Q: What does vdW-DF-cx give for yttrium oxyiodide (P4/nmm, No. 129)?
A: The theoretical density is 5.54 g/cc and the energy relative to the most stable decomposition products is -123 meV/atom.

Q: What does r2SCAN give for Li4B3N3Se2 (R32)?
A: The theoretical lowest direct bandgap is 3.62 eV.

Experiment gives FeS (hexagonal) an ordered moment of 4 μB (for Fe, neutron diffraction).
Task: estimate the r²SCAN+rVV10 result for iron(II) sulfide (R3m, No. 160).
Answer: maximum local magnetic moment 3.27 μ_B, μ_0M_s 0.00 T, Fermi-level spin polarization magnitude 0.0 % and energy advantage of parallel spin alignment over the best alternative arrangement -153 meV per magnetic atom

Q: What does PBE give for TiSnO<sub>3</sub> (R-3, No. 148)?
A: The E<sub>f</sub> is -2.35 eV atom⁻¹.

Task: estimate the r²SCAN+D4 result for BiSbTe<sub>3</sub> (R3m, No. 160).
Answer: theoretical density 6.91 g/cc and energy relative to the most stable decomposition products 2 meV/atom

Measurements on Co2MnSn (Fm-3m) find an ordered moment of 3.6 μB (L2_1, for Mn). Measurements on Co2MnSn (Fm-3m) find a saturation magnetisation of 0.993 T (298 K, effective magnetisation, includes small anisotropy contribution; 100 nm film, ferromagnetic resonance).
Task: estimate the PBE result for Co<sub>2</sub>MnSn (Fm-3m, No. 225).
Answer: maximum local magnetic moment 3.15 μ_B, μ_0M_s 1.09 T, Fermi-level spin polarization magnitude 76 % and energy advantage of parallel spin alignment over the best alternative arrangement 126 meV per magnetic atom

Task: estimate the r²SCAN+rVV10 result for CsCuCl3 (P-3).
Answer: theoretical density 2.46 g/cc and cohesive energy per atom 3.15 eV atom⁻¹

Task: estimate the r2SCAN result for LiLuMo<sub>2</sub>O<sub>8</sub> (I-4, No. 82).
Answer: theoretical density 5.89 g/cc, energy relative to the most stable decomposition products 9 meV/atom and cohesive energy per atom 5.91 eV atom⁻¹